Calculated properties

Calculations on HgPbS2 [R3m, No. 160] with r2SCAN+rVV10 yield a formation enthalpy of -0.39 eV/atom.